With DFT-PBEsol, we obtain for TiPtPd<sub>2</sub>Si<sub>4</sub> (Pm) an average of the 6 shortest interatomic distances from the Pd site of 2.538 Å. With DFT-PBEsol, we obtain for MgPdTe<sub>4</sub> (P2<sub>1</sub>/c) an average of the 6 shortest interatomic distances from the Pd site of 2.738 Å.